| compound | space group | case | theory | remark | result | experiment |
|---|---|---|---|---|---|---|
| RbMnBO3 | P213 | - | PBE+U | - | lattice constant a 7.241 Å | - |
| CeLaFe4 | F-43m | - | r2SCAN+rVV10 | doubtful | density of states within about 0.2 eV of the Fermi level 1.207 states/eV per atom; spin polarisation near the Fermi level -59.35 %; largest spin moment on one atom 2.322 μB | - |
| Se | P3121 | +1% uniaxial strain along [0001] | PBE+D3(BJ) | - | hole mass (harmonic mean over directions) 0.232 m_e | unstrained Se (trigonal, P3121): hole mass = 1.4 m_e (density-of-states) |
| Ga3Al2As5 | I-4m2 | - | PBE0 | - | calculated smallest direct gap 1.991 eV | Al0.40Ga0.60As (alloy, F-43m): band gap = 1.92 eV (film, 296 K, band-edge photoluminescence peak energy, composition by AES) |